DFT results

| formula | symmetry | method | remark | ΔH_mix relative to Ni2Cu3Al5 (Cm) and Ni2Cu3In5 (Cm) [meV atom⁻¹] |
|---|---|---|---|---|
| In4AlCu3Ni2 | Cm | DFT (LDA) | doubtful: it includes the strain energy of another functional's geometry | 7.338 |